formula	symmetry	case	theory	remark	surface energy per unit area [J m-2]
(101) Y₆In₃O₂ surface	I4/mmm, no. 139	9.1 Å thick layer	HSE06	doubtful: it includes the strain energy of another functional's geometry	1.0
(001) Al₁₂Si surface	Im3̄, no. 204	11.4 Å thick layer	PBEsol	-	1.0